| Crystal | System | Method | Remark | Binding energy (positive if bound) relative to interstitial H 6.8 Å into the 4H-SiC (Fermi level at the VBM of 4H-SiC) [eV] | Binding energy (positive if bound) relative to interstitial H 6.8 Å into the 4H-SiC (Fermi level at mid-gap of 4H-SiC) [eV] | Binding energy (positive if bound) relative to interstitial H 6.8 Å into the 4H-SiC (Fermi level at the CBM of 4H-SiC) [eV] |
|---|---|---|---|---|---|---|
| H added to a threefold-coordinated Si atom (bonded to three C) near the 4H-SiC(11-20)–SiO2 interface | d = 0.8 Å into 4H-SiC from interface 2 | DFT (r2SCAN) | one site in one model; a lower structure may be missing; the same calculation in HSE06 missed its lab check | 1.15 | 3.69 | 2.55 |